Calculated properties

Calculations on Sn substituting for Mg (next to 3 Ag, 4 Au, 6 Mg and 1 Rh) in Mg4RhAu2Ag (R-3m) (1 in 16) with optB88-vdW yield a density of states within about 0.4 eV of the Fermi level of 0.306 states/eV per atom.